Calculated properties

Cd3STe2 [Imm2], -2% biaxial strain in the (001) plane
functional: PBEsol
mean electron effective mass: 0.07 m_e